Q: What does r2SCAN + Landauer transport give for the sulfur-containing 52.2° asymmetric Σ75 boundary with GB planes (3 -4 0) and (2 -11 10) in bcc molybdenum (putative ground state, 2.69 solutes/nm²) (remark: this method missed its lab check on pure metals' clean boundaries)?
A: The solute-induced increase in specific grain boundary resistance is 0.145 fΩ m², the ASR (area-specific resistance) is 1.09 fΩ m², the mean electron reflection probability for incidence from the (3 -4 0) grain is 56.5 %, the mean electron reflection probability for incidence from the (2 -11 10) grain is 55.9 % and the specific Landauer conductance (per unit area) is 0.5157 ×10¹⁵ S/m².

Q: What does r2SCAN + Landauer transport give for S at the Σ11 (113)[1-10] STGB in fcc Rh (interstitial impurity, 2.78 impurity atoms per nm²) (remark: this method missed its lab check on pure metals' clean boundaries; may not be converged)?
A: The solute-induced increase in specific grain boundary resistance is 0.12 fΩ m², the ASR (area-specific resistance) is 0.314 fΩ m², the mean electron reflectance is 42.5 % and the specific Landauer conductance (per unit area) is 1.356 ×10¹⁵ S/m².

Task: estimate the PBEsol + Landauer transport result for C at the Σ7 (111) twist grain boundary in fcc Cu (interstitial, 0.86 solute atoms per nm²) (remark: the same calculation in r2SCAN missed its lab check on pure metals' clean boundaries; the solute changed the boundary's structure; may not be converged).
Answer: solute-induced increase in specific grain boundary resistance 0.065 fΩ m², ASR (area-specific resistance) 0.171 fΩ m², mean electron reflectance 16.0 % and specific Landauer conductance (per unit area) 0.9364 ×10¹⁵ S/m²

Task: estimate the r2SCAN + Landauer transport result for silicon incorporated on the ruthenium sublattice at the Σ5 (310) symmetric tilt grain boundary about [001] in CsCl-type RuAl (1.18 solutes per nm² of boundary) (remark: this method missed its lab check on pure metals' clean boundaries; may not be converged).
Answer: solute-induced increase in specific grain boundary resistance -0.060 fΩ m², ASR (area-specific resistance) 2.34 fΩ m², mean electron reflectance 75.4 % and specific Landauer conductance (per unit area) 0.3223 ×10¹⁵ S/m²

Task: estimate the PBEsol + Landauer transport result for Ti at the (10-11)[1-210] symmetric tilt grain boundary in hcp Ru (substituting for Ru, 7.6 solute atoms per nm²) (remark: the same calculation in r2SCAN missed its lab check on pure metals' clean boundaries; may not be converged).
Answer: solute-induced increase in specific grain boundary resistance 0.459 fΩ m², ASR (area-specific resistance) 0.743 fΩ m², mean electron reflectance 54.6 % and specific Landauer conductance (per unit area) 0.7346 ×10¹⁵ S/m²

Q: What does PBEsol + Landauer transport give for Σ5 (210)[001] symmetric tilt grain boundary of Cu3Au-type Al3Sc with substitutional Ag on Al sites (0.89 solutes per nm² of boundary) (remark: the same calculation in r2SCAN missed its lab check on pure metals' clean boundaries; may not be converged)?
A: The solute-induced increase in specific grain boundary resistance is 0.29 fΩ m², the ASR (area-specific resistance) is 1.77 fΩ m², the mean electron reflectance is 50.7 % and the specific Landauer conductance (per unit area) is 0.2857 ×10¹⁵ S/m².

Q: What does PBEsol + Landauer transport give for a (113) twin boundary containing interstitial C atoms in TiSi2 (Strukturbericht C54) (1.4 solutes/nm², a < b < c setting) (remark: the same calculation in r2SCAN missed its lab check on pure metals' clean boundaries; may not be converged)?
A: The solute-induced increase in specific grain boundary resistance is 0.17 fΩ m², the ASR (area-specific resistance) is 1.83 fΩ m², the mean electron reflectance is 52.3 % and the specific Landauer conductance (per unit area) is 0.2862 ×10¹⁵ S/m².

Task: estimate the r2SCAN + Landauer transport result for Sn at the Σ5 [001] symmetric tilt grain boundary with (210) boundary plane in fcc Ir (solute in place of Ir, solute density per area 3.03 nm⁻²) (remark: this method missed its lab check on pure metals' clean boundaries; may not be converged).
Answer: solute-induced increase in specific grain boundary resistance 0.181 fΩ m², ASR (area-specific resistance) 0.637 fΩ m², mean electron reflectance 56.6 % and specific Landauer conductance (per unit area) 0.8890 ×10¹⁵ S/m²

Task: estimate the LAK + Landauer transport result for Si substituting for Al at the (112)[1-10] symmetric tilt grain boundary in θ-CuAl2 (1.21 solute atoms per nm²) (remark: the same calculation in r2SCAN missed its lab check on pure metals' clean boundaries; may include another fault beside the boundary; a lower structure may exist; may not be converged).
Answer: solute-induced increase in specific grain boundary resistance 0.054 fΩ m², ASR (area-specific resistance) 0.666 fΩ m², mean electron reflectance 39.3 % and specific Landauer conductance (per unit area) 0.5907 ×10¹⁵ S/m²

Task: estimate the PBEsol + Landauer transport result for the CsCl-type NiAl Σ3 (111)[1-10] symmetric tilt boundary with interstitial H (7.04 solutes per nm² of boundary) (remark: the same calculation in r2SCAN missed its lab check on pure metals' clean boundaries; may not be converged).
Answer: solute-induced increase in specific grain boundary resistance 0.078 fΩ m², ASR (area-specific resistance) 0.757 fΩ m², mean electron reflectance 45.1 % and specific Landauer conductance (per unit area) 0.5953 ×10¹⁵ S/m²

Task: estimate the LAK + Landauer transport result for (110)-twinned MnP-type NiSi with Ni replaced by Ag at the twin boundary (1.47 solutes per nm² of boundary) (remark: the same calculation in r2SCAN missed its lab check on pure metals' clean boundaries; may not be converged).
Answer: solute-induced increase in specific grain boundary resistance 0.040 fΩ m², ASR (area-specific resistance) 1.22 fΩ m², mean electron reflectance 42.3 % and specific Landauer conductance (per unit area) 0.3458 ×10¹⁵ S/m²